monoclinic O11Te4Tm2 (C2/c) by r2SCAN shifted to the HSE06 gap (remark: 4f levels left out) => onset of direct absorption at 1 per μm 4.71 eV, calculated onset above band gap 0.09 eV, onset of direct absorption at 10 per μm 4.83 eV, direct absorption at 589 nm 0.00 per μm, efficiency of an ideal solar cell 0.5 μm thick by direct absorption 0.0 %
CaLa4Sn15 (P4/mmm) by r2SCAN => plasma frequency 5.99 eV, rms Fermi velocity 8.17 ×10⁵ m/s, resistivity times mean free path 12.3 ×10⁻¹⁶ Ω m², lowest plasma frequency 5.87 eV, highest plasma frequency 6.22 eV, resistivity times mean free path along best axis 11.7 ×10⁻¹⁶ Ω m²
monoclinic C12H15Cl2NO2S (Cc) by r2SCAN+rVV10 => volume 10 Å³ per atom
LaSAt (R-3m) by r2SCAN+rVV10 shifted to the HSE06 gap => refractive index at long wavelengths 2.30, electronic permittivity 5.29, refractive index at 589 nm 2.42, birefringence at long wavelengths 0.026, birefringence at 589 nm 0.033, Abbe number 14
tetragonal Ag5CuF8 (I-4) by r2SCAN => elastic constant (C16) -4.6 GPa
tetragonal Li2O (P42/mnm) by r2SCAN => hole mass (in the ab plane) 5.0 m_e, hole mass (along c) 0.84 m_e
cubic PdSeSn (P213), Mössbauer signal from 119Sn nuclei by r2SCAN => isomer shift against CaSnO3 or SnO2 (Sn) 2.28 mm/s, quadrupole splitting (Sn) -1.29 mm/s, field gradient Vzz (Sn) 15.5 ×10²¹ V/m², field gradient's asymmetry (Sn) 0.00
rhombohedral Co2F9FrRa2 (R3m) by r2SCAN+U shifted to the HSE06 gap => refractive index at long wavelengths 1.61, electronic permittivity 2.59, refractive index at 589 nm 1.62, birefringence at long wavelengths 0.009, birefringence at 589 nm 0.009, Abbe number 79
monoclinic AcHS2 (P21/c) by r2SCAN+rVV10 => field gradient Vzz (Ac) -16.6 ×10²¹ V/m², field gradient's asymmetry (Ac) 0.72, field gradient Vzz (H) 2.12 ×10²¹ V/m², field gradient's asymmetry (H) 0.04, quadrupole coupling size (H) 0.147 MHz, highest NQR line (H) 0.112 MHz
Sc2Co2Ni15 (R-3m) by r2SCAN => electrons per atom (filled shells, Sc 3d) 1.8, band centre from the Fermi level (filled shells, Sc 3d) -2.53 eV, electrons per atom (filled shells, Co 3d) 7.7, band centre from the Fermi level (filled shells, Co 3d) -2.77 eV, electrons per atom (filled shells, Ni 3d) 8.8, band centre from the Fermi level (filled shells, Ni 3d) -2.25 eV
orthorhombic Ga2HoPd (Cmcm) by r2SCAN => mean Bader basin volume (Ho) 16.1 Å³, mean Bader basin volume (Pd) 21.1 Å³, mean Bader basin volume (Ga) 17.5 Å³
Nb2Pd4Pt (C2/m) by r2SCAN => elastic constant (C46) 6.7 GPa
rhombohedral Ir7Ni2Y3 (R-3m) by r2SCAN => volume 17 Å³ per atom
orthorhombic ordered SnAs0.2P0.8 (Immm) by r2SCAN => energy of formation 0.0 eV per atom
RhPd3Si4 (Pm) by r2SCAN => elastic constant (C46) -4.8 GPa
monoclinic MnF2·2H2O (C2/m) by r2SCAN+U+rVV10 => electrons per atom (filled shells, Mn 3d) 5.1, band centre from the valence band top (filled shells, Mn 3d) -1.80 eV, electrons per atom (filled shells, O 2p) 5.1, band centre from the valence band top (filled shells, O 2p) -4.99 eV, electrons per atom (filled shells, H 1s) 0.3, band centre from the valence band top (filled shells, H 1s) -8.10 eV
tetragonal AgI2Rb3 (I4/mmm) by r2SCAN => r2SCAN gap without the coupling 2.07 eV
BaSrPd4 (F-43m) by r2SCAN => reflectance (450 nm) 41 %, reflectance (550 nm) 58 %, reflectance (633 nm) 52 %, reflectance (650 nm) 51 %
Ni2In-type CaF2 (P63/mmc) by r2SCAN => energy of formation -4.1 eV per atom [measured: CaF2 (Fm-3m): formation enthalpy -290.3 kcal/mol]
orthorhombic Pt2SiZr (Cmcm) by r2SCAN => volume 16 Å³ per atom
triclinic C10H14INO3 (P-1) by r2SCAN+rVV10 => volume 10 Å³ per atom
monoclinic Ag2Br6CaCs2 (C2/m) by r2SCAN+rVV10 => distance to the next valence band 0.06 eV
orthorhombic Ga2SrTe4 (Cccm) by r2SCAN+rVV10 => electrons per atom (filled shells, Ga 4s) 1.2, band centre from the valence band top (filled shells, Ga 4s) -6.56 eV, electrons per atom (filled shells, Ga 4p) 1.9, electrons per atom (filled shells, Te 5s) 1.7, band centre from the valence band top (filled shells, Te 5s) -10.46 eV, electrons per atom (filled shells, Te 5p) 4.5
tetragonal ordered Ta0.5Nb0.5Mo (P4/mmm) by r2SCAN => states at the Fermi level 0.55 per eV per atom